{"formula": "Sn3Ti2SSe9", "sg": "Cm", "xc": "HSE06+D3(BJ)", "remark": "doubtful: it includes the strain energy of another functional's geometry", "energy of formation [eV/atom]": -0.67}
{"formula": "L12 TaCo3", "sg": "Pm-3m", "case": "Al substituting for Co, 1 in 24", "xc": "r2SCAN+rVV10", "density of states within about 0.4 eV of the Fermi level [states/eV per atom]": 0.744}
{"formula": "RuSrBa2O5", "sg": "Immm", "xc": "r2SCAN", "net moment [μB/atom]": 0.12}
{"formula": "YCaO4 (010) surface", "sg": "Cm", "case": "3.7 Å film", "xc": "r2SCAN", "mean distance to the nearest neighbour [Å]": 1.876, "distance between the film's outermost nuclei [Å]": 1.970, "shortest distance between two atoms [Å]": 1.367}
{"formula": "InBaSb", "sg": "Pnma", "case": "Bi at the Sb position, 1 in 8", "xc": "MACE-MPA-0 (machine-learned potential)", "substitution energy [eV]": 0.28}
{"formula": "CrTiHf4C4", "sg": "C2/m", "case": "neutral N interstitial, 30-atom cell", "xc": "HSE06", "density of states within about 0.4 eV of the Fermi level [states/eV per atom]": 0.276}
{"formula": "CrMo7N8", "sg": "P3m1", "case": "W at the Mo position (site 3 of 3), 1 in 14", "xc": "r2SCAN", "density of states within about 0.4 eV of the Fermi level [states/eV per atom]": 0.391}
{"formula": "Cr2WV", "sg": "P4/mmm", "xc": "LDA", "density of states within about 0.4 eV of the Fermi level [states/eV per atom]": 0.631}
{"formula": "Li6P2Te3Se5", "sg": "P1", "xc": "PBEsol", "energy of formation [eV/atom]": -0.63}
{"formula": "Ga5IrZr", "sg": "P4/mmm", "xc": "optB88-vdW", "density of states within about 0.4 eV of the Fermi level [states/eV per atom]": 0.381}
{"formula": "Ag2MnI4", "sg": "P-42m", "case": "Cu substituting for Mn, 1 in 4", "xc": "rVV10", "remark": "doubtful", "net spin moment of the cell [μB]": 14}
{"formula": "AuAgCs2Te2", "sg": "P-6m2", "xc": "PBEsol", "volume [Å³/atom]": 35.8}
{"formula": "Al2GaPSb2 (100) surface", "sg": "Imm2", "case": "10.5 Å film", "xc": "r2SCAN", "electron affinity [eV]": 4.24}
{"formula": "CuGe3As4", "sg": "Pmn21", "case": "(110) surface, 10.4 Å film", "xc": "r2SCAN", "ionization energy [eV]": 4.82}
{"formula": "Cs3TeO3F3", "sg": "R3", "case": "S substituting for O, 1 in 9", "xc": "HSE06", "calculated widest gap near the Fermi level [eV]": 3.722, "calculated gap between filled and empty levels [eV]": 3.722}
{"formula": "SnNbZr2S6Te2", "sg": "Cm", "xc": "rev-vdW-DF2", "calculated band gap [eV]": 0.00}
{"formula": "RuCaSrH6", "sg": "F-43m", "xc": "r2SCAN", "bulk modulus [GPa]": 56}
{"formula": "Ni5Pt3", "sg": "Cmmm", "case": "neutral O interstitial, 32-atom cell", "xc": "PBEsol", "remark": "doubtful", "net spin moment of the cell [μB]": 17}
{"formula": "ordered In0.2Al0.8P0.8Sb0.2", "sg": "Imm2", "xc": "LDA (VWN)", "calculated band gap [eV]": 0.18}
{"formula": "Mo3Ti2", "sg": "R-3m", "case": "Nb at the Mo position (8-fold site), 1 in 21", "xc": "r2SCAN+rVV10", "density of states within about 0.4 eV of the Fermi level [states/eV per atom]": 1.003}
{"formula": "YbPdTl", "sg": "P31m", "case": "Ga substituting for Tl, 1 in 9", "xc": "HSE06", "density of states within about 0.4 eV of the Fermi level [states/eV per atom]": 0.410}
{"formula": "Ca3PBr3", "sg": "Pm-3m", "case": "Cu at the Ca position, 16.7% Cu", "xc": "PBEsol", "remark": "doubtful: the moment doesn't fit the electron count, so bands are partly filled on this k-mesh", "net spin moment of the cell [μB]": 0.870, "largest spin moment on one atom [μB]": 0.204}
{"formula": "Na2LaTlI6", "sg": "R3", "case": "neutral Na vacancy (site 2 of 2), 30-atom cell", "xc": "B1WC", "calculated widest gap near the Fermi level [eV]": 3.059, "net spin moment of the cell [μB]": 0.999, "largest spin moment on one atom [μB]": 0.197}
{"formula": "ScFe4Si2", "sg": "P42/mnm", "case": "(001) surface, 7.4 Å film", "xc": "PET-OMat-S (machine-learned potential)", "surface energy [J/m2]": 2.38}